[AM05] Na2SnZrSe4 (P2/m): volume = 24.6 Å³ per atom
[MACE-MPA-0 (machine-learned potential)] TiZr4 (R-3m, #166): lowest optical phonon at the zone centre (negative if imaginary) = -48.65 cm⁻¹
[r2SCAN meta-GGA] BAl2InN3P (Amm2, #38): energy of mixing from BAl3N3P and BIn3N3P in the Amm2 structure = -19.19 meV/atom
[r2SCAN meta-GGA] HfTiZn2 (Fm-3m, #225) (remark: without LO-TO splitting): top optical phonon = 225 cm⁻¹
[B3LYP] BaSr2CaO4 (Cmmm, #65), -1.6% biaxial strain parallel to (001): calculated smallest direct gap = 4.687 eV
[HSE12s] NbCo (P4/mmm, #123): density of states within about 0.4 eV of the Fermi level = 0.889 states/eV per atom, highest zone-centre vibration of the computed cell = 283.4 cm⁻¹
[r2SCAN meta-GGA] PtTeSe (Pmn21, #31): density of states within about 0.2 eV of the Fermi level = 0.563 states/eV per atom, Drude plasma energy (mean over directions) = 2.976 eV, resistivity times mean free path, ρλ (mean over directions) = 21.05 10⁻¹⁶ Ω m²
[WC] MgCaSe2 (R3m, #160): calculated band gap = 2.38 eV
[GFN1-xTB (tight binding)] tungstenite (tungsten disulfide) (P63/mmc, #194), +0.75% biaxial strain parallel to (0001) (remark: doubtful: it relaxed to a cell whose proportions differ from the given one's by over 8%): energy relative to the unstrained cell = 1.408 meV/atom, mean in-plane stress, positive in tension = 1.732 GPa
[GGA-PBEsol] SrTaP2O8 (C2/m, #12), lattice parameters set to SrVP2O8 values (remark: without LO-TO splitting): top optical phonon = 1194 cm⁻¹
[GGA-PBEsol] MgHfF6 (Fm-3m, #225): Poisson's ratio (Hill average) = 0.291, longitudinal speed of sound in a polycrystal = 5.571 km/s, transverse speed of sound in a polycrystal = 3.025 km/s, elastic Debye temperature = 400.8 K
[optB88-vdW] silver metaphosphate (AgPO3) (C2/m, #12): hole mass (harmonic mean over directions) = 1.111 m_e